Relaxed structures from a DFT study of these cases:
- an O vacancy with 2 N in place of 2 O beside it near the interface of amorphous HfO2 on amorphous In2O3
- an O vacancy near the interface of amorphous HfO2 on amorphous In2O3

They can include metastable forms and reference structures, such as a clean host or a free molecule. Learned potentials proposed many of the starting structures, and made any amorphous part.

A periodic cell (Hf40In52N2O155, charge +4, net moment 2 μB), relaxed in HSE06:
249
Lattice="11 0 0 0 11 0 0 0 26.2338" pbc="T T T"
O 7.77 3.574 0.012
O 10.745 9.302 0.196
O 9.258 6.907 0.268
Hf 7.598 8.052 0.28
O 5.707 9.435 0.305
O 0.888 0.644 0.438
Hf 5.516 5.348 0.372
In 9.58 0.049 0.54
O 3.775 6.274 0.464
O 7.584 0.857 0.689
O 2.478 3.425 0.705
In 1.761 5.482 0.818
O 10.787 4.447 0.972
In 4.194 8.2 1.161
O 2.567 9.504 1.246
In 0.638 2.55 1.261
In 5.696 0.284 1.489
O 3.729 1.188 1.604
O 6.396 6.999 1.603
O 8.533 9.286 1.706
O 9.789 1.688 1.885
In 7.903 2.789 2.074
In 10.584 8.436 2.149
O 5.41 4.525 2.185
O 0.755 6.74 2.367
In 2.141 0.038 2.56
In 3.899 3.097 2.589
O 6.04 1.97 2.774
O 2.366 4.689 2.935
O 8.319 4.718 2.922
In 10.299 5.332 3.135
O 3.824 7.739 3.143
O 1.333 1.868 3.179
O 5.854 10.153 3.314
In 6.617 5.857 3.36
O 0.4 9.982 3.364
In 7.678 8.94 3.598
O 9.348 7.516 3.722
In 10.343 1.438 3.932
In 2.264 6.637 3.964
O 8.364 2.102 4.146
O 10.604 3.563 4.317
In 6.625 0.905 4.525
O 6.42 7.602 4.514
O 2.984 10.6 4.495
In 4.521 8.988 4.637
O 3.639 2.69 4.665
In 1.671 3.773 4.734
O 8.146 10.452 4.886
O 0.497 5.952 5.031
O 6.585 5.034 5.284
In 1.191 9.847 5.413
O 3.233 5.304 5.451
In 8.377 3.642 5.554
O 2.392 8.086 5.595
O 10.741 0.509 5.722
In 9.907 7.212 5.736
In 4.858 4.012 5.934
In 3.429 1.037 5.987
O 6.532 2.548 5.982
O 5.311 0.036 6.081
O 9.199 5.373 6.338
In 6.519 6.718 6.597
O 4.867 8.171 6.576
O 10.754 8.918 6.619
In 9.059 10.291 6.682
O 1.31 3.197 6.78
O 8.204 7.999 6.907
In 3.235 6.714 7.015
O 2.025 0.167 7.295
In 10.877 4.712 7.325
O 4.102 2.553 7.375
O 9.447 2.878 7.408
In 0.21 1.545 7.536
O 4.965 5.48 7.585
In 6.035 1.516 7.656
In 5.762 9.613 7.791
O 7.479 10.912 7.986
O 1.825 5.471 8.163
O 10.194 10.955 8.431
In 2.725 3.583 8.563
O 7.578 5.318 8.589
O 10.539 6.943 8.554
O 4.721 0.116 8.843
In 0.121 9.028 8.759
O 6.322 7.998 8.894
In 8.399 7.242 8.97
O 3.392 7.699 9.144
O 6.532 2.581 9.332
In 8.552 3.52 9.316
In 2.667 0.277 9.416
O 1.436 2.057 9.408
O 10.564 4.254 9.523
In 5.79 4.864 9.58
O 9.387 8.951 9.926
In 0.731 5.965 9.974
In 8.653 10.917 9.976
O 3.948 4.075 10.146
N 2.83 7.213 10.114
O 1.603 9.621 10.08
In 5.614 1.136 10.631
O 9.265 1.857 10.618
O 6.752 10.33 10.765
In 5.986 8.271 10.91
O 7.771 7.211 11.043
In 0.308 2.866 11.101
O 3.644 0.971 11.172
O 7.505 4.212 11.184
O 5.363 6.233 11.19
O 1.511 4.812 11.537
O 0.235 7.251 11.621
In 3.555 5.406 11.874
In 1.912 8.469 11.921
In 9.35 8.131 11.982
O 6.565 1.47 12.423
In 8.26 2.708 12.448
O 8.966 10.129 12.387
In 7.212 5.742 12.553
O 10.155 3.67 12.697
O 1.188 1.934 12.836
In 3.232 2.157 12.783
O 5.659 8.958 12.881
In 10.896 5.55 13.126
O 3.205 7.25 13.064
In 6.988 10.564 13.068
O 4.228 3.888 13.151
O 9.019 6.503 13.229
O 1.186 9.837 13.209
In 10.325 10.661 13.86
O 9.379 1.574 13.995
O 5.712 6.001 14.033
O 7.23 3.578 14.2
O 3.9 1.063 14.396
O 1.245 4.37 14.417
Hf 4.841 7.899 14.48
Hf 0.211 2.665 14.618
O 0.392 6.761 14.707
In 2.412 10.572 14.7
Hf 5.322 4.159 14.888
O 7.106 0.274 15.083
O 9.386 9.221 15.061
O 0.639 0.472 15.262
Hf 8.065 2.243 15.606
Hf 2.062 5.87 15.628
O 6.482 8.214 15.582
N 3.978 9.591 15.626
O 9.705 3.565 15.693
O 3.497 4.116 15.893
O 3.775 6.952 15.995
Hf 5.056 0.544 16.052
O 8.892 6.181 16.104
O 5.952 2.499 16.205
Hf 10.345 7.745 16.156
O 1.02 2.424 16.542
O 9.289 0.843 16.59
O 5.971 5.17 16.616
O 1.397 7.775 16.574
Hf 8.281 10.134 16.623
Hf 7.122 6.909 16.891
Hf 3.058 8.543 17.228
O 1.577 5.111 17.349
Hf 0.303 0.594 17.441
O 3.739 1.159 17.367
Hf 9.373 4.684 17.384
O 8.555 8.25 17.413
O 10.472 9.661 17.401
O 6.292 10.491 17.351
O 8.054 3.104 17.526
Hf 2.588 3.243 17.508
O 1.958 10.246 17.766
Hf 6.299 3.885 18.072
O 10.555 6.761 18.102
O 4.407 3.32 18.537
O 7.707 5.443 18.456
O 6.318 7.664 18.684
O 10.621 4.198 18.814
O 1.614 1.609 18.895
O 4.138 9.223 18.904
O 8.28 10.245 18.882
O 10.197 1.367 19.066
Hf 9.917 8.592 19.133
Hf 3.134 0.229 19.195
O 2.644 7.038 19.192
Hf 6.284 9.683 19.176
Hf 0.955 5.856 19.317
O 2.144 3.996 19.539
O 5.134 0.241 19.803
Hf 0.287 2.823 20.086
O 5.95 4.511 20.129
O 8.696 7.448 20.131
Hf 6.944 6.466 20.29
Hf 8.895 0.56 20.41
Hf 3.998 3.573 20.498
O 0.234 7.571 20.546
O 10.416 10.04 20.482
Hf 3.479 8.129 20.59
O 7.207 1.84 20.656
O 2.321 10.021 20.735
O 3.398 1.664 20.886
O 5.238 7.355 21.14
O 7.009 10.145 21.127
O 0.202 4.972 21.152
O 8.365 5.146 21.226
O 9.622 2.412 21.304
Hf 5.702 0.784 21.66
Hf 7.341 3.561 21.813
O 3.089 4.659 21.901
Hf 9.733 6.549 21.897
O 1.042 2.534 22.042
Hf 0.697 9.274 21.962
O 5.292 2.802 22.158
O 7.641 7.483 22.22
O 2.41 7.979 22.239
O 9.055 0.158 22.415
Hf 2.509 1.077 22.705
O 4.206 10.856 22.695
O 9.872 8.5 22.754
O 0.702 0.206 22.909
O 6.208 4.96 22.899
Hf 1.153 4.447 22.98
Hf 7.938 9.517 22.954
Hf 10.142 1.752 23.185
O 0.521 6.43 23.238
Hf 6.162 6.906 23.439
O 8.11 2.803 23.481
O 6.677 0.327 23.579
Hf 4.279 4.372 23.562
O 6.029 8.902 23.703
O 3.012 2.678 23.782
O 4.275 6.446 23.755
O 9.2 6.127 23.974
O 0.965 8.915 24.103
O 10.729 3.547 24.161
Hf 2.387 7.181 24.153
O 2.4 5.085 24.429
Hf 4.856 10.27 24.575
O 2.877 0.304 24.782
Hf 10.314 7.718 24.807
O 8.477 8.964 24.901
O 9.286 1.076 24.967
Hf 7.344 1.754 25.068
O 3.423 8.786 25.108
O 4.973 3.831 25.417
O 6.618 6.573 25.369
In 9.398 4.722 25.528
O 5.357 1.047 25.595
Hf 1.666 9.953 25.744
In 3.526 2.101 25.784
O 1.084 7.029 25.781
